compound & symmetry & case & measured & functional & remark & result \\
\hline
(10-10)-oriented wurtzite CdTe surface & P6$_{3}$mc, hexagonal & 15.7 Å film & CdTe (F-43m): ionisation energy = 5.78 eV & PBEsol & - & E$_{vac}$ − E$_{VBM}$ 5.14 eV \\
ordered Mg$_{0.8}$Cd$_{0.2}$S & Cm, monoclinic & neutral interstitial Li (Li$_{\mathrm{i}}$), 30-atom cell, from the pure elements & - & PET-OMat-S (machine-learned potential) & - & E$_{form}$ -0.16 eV \\
(11-20)-oriented ordered CdSe$_{0.5}$Te$_{0.5}$ surface & P3m1, trigonal & 6.8 Å film & - & PET-MAD-S 1.6 (machine-learned potential) & - & specific surface energy 0.29 J m⁻² \\
Ta$_{2}$PdS$_{4}$Se$_{2}$ & C2/m, monoclinic & two-dimensional crystal, 2 layers & - & PBE+D3(BJ) & - & average nearest-neighbour interatomic distance 2.440 Å; out-of-plane distance between the outermost atoms 9.477 Å; average layer-to-layer distance 5.842 Å \\
BaReO3 & Pm-3m & F substituting for O, 1 in 24 & - & PBE & - & electronic density of states near the Fermi level (within about 0.4 eV) 0.569 states/eV per atom \\
tetragonal Heusler Rh$_{2}$FeSb & - & - & - & PBE & - & electronic density of states near the Fermi level (within about 0.2 eV) 0.733 states/eV per atom; mean Fermi speed 3.191 10⁵ m/s; spin polarisation in the vicinity of the Fermi level -50.29 %; max. atomic spin moment m$_{s}$ 2.901 μ_B \\
(001)-oriented B20 NiSi surface & - & 4.5 Å film & - & PBEsol & - & average nearest-neighbour interatomic distance 2.273 Å; slab thickness between the outermost nuclei 2.824 Å; minimum atomic pair distance r$_{min}$ 2.255 Å \\
GaI3O9 & P63 & - & - & r2SCAN & doubtful & formation energy per atom -0.68 eV per atom \\
Hf$_{2}$S$_{2}$SeTe & P3m1, trigonal & Sc on the Hf site (ScHf) (3-fold site), 25% Sc & - & LDA & doubtful: the average over energy may be far from the value at the Fermi level itself, and can even change the other way & electronic density of states near the Fermi level (within about 0.4 eV) 0.173 states/eV per atom \\
Mg3CdH5F3 & Amm2 & - & - & PBE & doubtful: it includes the strain energy of another functional's geometry & mixing energy relative to Mg$_{3}$CdF$_{8}$ and Mg$_{3}$CdH$_{8}$ in the Cmmm structure -37.16 meV/atom \\
SnNbS$_{3}$Se & P3m1, trigonal & Ta on the Nb site (TaNb), 1 in 4 & - & PBE+D3(BJ) & - & cell length a 3.546 Å; lattice constant c 11.65 Å; average distance from the impurity site to the 6 nearest atoms 2.498 Å; ΔV$_{atom}$/V$_{atom}$ 0.225 % \\
Sn3SSe5 & Cm & sheet, 2 layers & - & HSE06@PBE & doubtful & E$_{vac}$ − E$_{VBM}$ 6.38 eV \\